First-principles data

According to PBEsol ΔSCF on r2SCAN+rVV10 geometries, a C atom (bonded to H, 2 C and Ru; one of 8 alike) of intact adsorbed RuCp2 on bare, unpassivated (001) surface of the monoclinic polymorph of HfO₂ (surface coverage 0.95 nm⁻²) (remark: not checked against measurements; the surface is metastable, as it has a lower form; a bond of the surface opens) has a core-level C 1s binding-energy shift (relative to C bonded to H, 2 C and Ru in gaseous RuCp2) of 0.53 eV.
According to r2SCAN ΔSCF on r2SCAN+rVV10 geometries, a C atom (in C12H29O4Zr; bonded to H, O and 2 C; C-O 1.40 Å, C-C 1.52 Å; one of 3 alike) of reacted Zr(OiPr)4 (turned into C12H29O4Zr (with H from the slab, on O)) on α-cristobalite SiO2(101) with 4.9 single silanols per nm² (coverage 0.61 per nm²) (remark: not checked against measurements; other products may be lower) has a core-level C 1s binding-energy shift (relative to C bonded to H, O and 2 C in gaseous Zr(OiPr)4) of -0.36 eV, an initial-state part of the C 1s shift (relative to C bonded to H, O and 2 C in gaseous Zr(OiPr)4) of 0.18 eV and a final-state (screening) part of the C 1s shift (relative to C bonded to H, O and 2 C in gaseous Zr(OiPr)4) of -0.54 eV.